DFT results

With PET-OMat-S (machine-learned potential), we obtain for Al4PAs2Sb [No. 121] (remark: without LO-TO splitting) an ω_max(Γ) of 395 cm^-1.
With PBEsol, we obtain for AuAg3S2 [No. 155] (remark: without LO-TO splitting) an ω_max(Γ) of 346 cm^-1.